With OFR2, we obtain for NaMg2AlSe4 (space group I-42m, #121) a me* of 0.22 m_e.
With GGA-PBEsol, we obtain for La4YAl3O12 (space group P-1) a V/N of 11.9 Å^3/atom.
With HSE06 hybrid DFT, we obtain for neutral V_{Pt} (4-fold site) in Y2Pt3AgGe4 (space group P-4m2, #115) (30-atom simulation cell) a N(E) within ~0.4 eV of EF of 0.316 states/eV per atom.
With r2SCAN meta-GGA, we obtain for a film with its surfaces parallel to the (111) planes of CmPd3 (roughly 7 Å in thickness, zirconium in place of the outermost curium) a work function of 4.75 eV.
Calculations on a (010)-oriented surface of InSb3Se6 (space group P21/m, #11) (slab thickness = 8.2 Å) with GGA-PBEsol yield an E_vac − E_VBM of 5.16 eV.
Calculations on Li_{Mo} in Mo2GaC MAX phase (1/16 substitution) with r²SCAN+rVV10 yield a substitution energy E_sub of -0.30 eV.
Calculations on a (001)-oriented surface of Zr2O (space group P42/mnm, #136) (slab thickness = 4.9 Å) with vdW-DF3-opt2 yield a N(E) within ~0.2 eV of EF of 0.757 states/eV per atom.
With PET-OMat-S (machine-learned potential), we obtain for a (100)-oriented surface of BaNi2SnSb (space group P4/nmm, #129) (slab thickness = 4.5 Å) a specific surface energy of 0.57 J/m².
Calculations on Cl substituting for S in a sheet of Mg2Ga2S2Se3 (12.5% Cl) with r²SCAN+D3(BJ) (remark: doubtful: the k-mesh, or the interpolation on it, may be too coarse) yield a work function of 3.74 eV.
With SCAN, we obtain for chalcopyrite MgSnSb2 a calculated energy gap of 0.48 eV.
With PET-MAD-S 1.6 (machine-learned potential), we obtain for a (010)-oriented surface of Si (space group P21/m, #11) (3.8 Å film with H-terminated surfaces) an excess energy per unit surface area vs. the bulk and free H2 molecules of 0.182 J/m².
With r²SCAN+SOC, we obtain for the (001) surface of ScZrBi (space group P4/nmm) (7.9 Å film) a N(E) within ~0.2 eV of EF of 0.754 states/eV per atom.
With v2-sregTM, we obtain for Y8CSe3S4 (space group R-3m, #166) a N(E) within ~0.4 eV of EF of 0.349 states/eV per atom.
With r²SCAN+rVV10, we obtain for Cs2NaCrF6 (space group Fm-3m, #225) a largest atomic spin magnetic moment of 2.555 μ_B.
With r2SCAN meta-GGA, we obtain for neutral Mg_{i} in Mg2AgGeTe4 (space group I-42m, #121) (32-atom simulation cell) a largest displacement of a host atom of 3.016 Å.
With SCAN, we obtain for V3Se4 (space group C2/m, #12) a magnetic moment of 0.97 μ_B/atom.
Calculations on a (100)-oriented surface of Cd2SnSiP4 (space group I-4, #82) (slab thickness = 11.5 Å) with MS1 yield an E_vac − E_VBM of 5.16 eV.
With optB88-vdW, we obtain for Ni2In3 (space group P-3m1) a N(E) within ~0.4 eV of EF of 0.345 states/eV per atom.
Calculations on Ba5Ga2Al3Sn (space group P-6m2) with HSE12 yield a C33 of 68.30 GPa, a C44 of 23.05 GPa and a Poisson's ratio (Voigt–Reuss–Hill average) of 0.202.
With HLE17, we obtain for Ru substituting for Ca in CaWO4 (space group I41/a) (10% Ru) a net spin magnetic moment per cell of 4 μ_B and a largest atomic spin magnetic moment of 3.456 μ_B.
Calculations on Pt2S3Se (space group Pm) with r²SCAN+D3(BJ) yield a calculated largest spacing between adjacent energy levels near the Fermi level of 0.492 eV and a calculated ε(lowest unoccupied) − ε(highest occupied) of 0.492 eV.
Calculations on LiBaBiI6 (space group P312, #149) with r2SCAN meta-GGA yield a formation energy of -1.36 eV atom⁻¹.
With HSE06 hybrid DFT, we obtain for Se_{S} in V2CS (space group R-3m, #166) (1/7 substitution) a N(E) within ~0.4 eV of EF of 0.459 states/eV per atom.
With r2SCAN meta-GGA, we obtain for neutral La_{Ru} (site 1 of 3) in La2Ru3RhGe4 (space group P-4m2, #115) (30-atom simulation cell) an average outward relaxation of the first-neighbor shell around the defect of 0.368 Å and a largest displacement of a host atom of 0.381 Å.
Calculations on MoW3Os2Te8 (space group P1, #1) with HSE06 hybrid DFT yield a me* of 0.74 m_e.
Calculations on a neutral Zn vacancy (site 3 of 3) in Ba2Zn4Ga3Si (space group P-4m2) (30-atom cell, from the pure elements) with HSE06 hybrid DFT (remark: doubtful: it includes the strain energy of another functional's geometry) yield an E_f of 0.88 eV.
With GGA-PBEsol, we obtain for a film with its surfaces parallel to the (10-10) planes of CaHgSn (thickness ≈ 8 Å, Ag substituted for the outermost Hg) a N(E) within ~0.2 eV of EF of 0.557 states/eV per atom.
Calculations on neutral V_{F} (site 1 of 6) in CaSb2F12 (space group C2, #5) (45-atom simulation cell) with rVV10 yield a net spin magnetic moment per cell of 1 μ_B and a largest atomic spin magnetic moment of 0.153 μ_B.
With HSE06 hybrid DFT, we obtain for neutral Si_{Ga} in Y2GaSi2 (space group P4/mbm, #127) (30-atom supercell, referenced to the pure elements) (remark: doubtful: it includes the strain energy of another functional's geometry) an E_f of 0.67 eV.
Calculations on a (11-20)-oriented surface of CaZnPH (space group P63mc, #186) (slab thickness = 9.9 Å) with GGA-PBEsol yield a calculated energy gap of 1.05 eV.
With HSE06 hybrid DFT, we obtain for Fe_{Ni} in Pt7Ni (space group Fm-3m, #225) (1/4 substitution) (remark: doubtful: the cells may be in different spin or electronic states, so their differences needn't come from the stated change) a N(E) within ~0.4 eV of EF of 0.613 states/eV per atom, a spin polarization P close to the Fermi level of -32.55 %, a net spin magnetic moment per cell of 19.42 μ_B and a largest atomic spin magnetic moment of 3.811 μ_B.
Calculations on P substituting for B (6-fold site) in Ru2B3 (space group P63/mmc) (1 in 24) with r2SCAN meta-GGA yield a N(E) within ~0.4 eV of EF of 0.234 states/eV per atom.